DFT results

r²SCAN+D4 predicts that rhombohedral CdHg3Se3S (#160) (remark: doubtful: it includes the strain energy of another functional's geometry) has a mixing enthalpy with respect to P-43m CdHg3Se4 and P-43m CdHg3S4 of 3.692 meV/atom.